Simulation summary

Calculations on natrolite (Na2Al2Si3O10·2H2O) with DFT-r2SCAN (remark: signs depend on the cell's orientation) yield an electronic contribution to the Pockels coefficient r13 of 0.14 pm/V, an electronic contribution to the Pockels coefficient r23 of -0.11 pm/V, an electronic contribution to the Pockels coefficient r51 of 0.14 pm/V, an electronic contribution to the Pockels coefficient r42 of -0.11 pm/V and an electronic contribution to the Pockels coefficient r33 of -0.04 pm/V.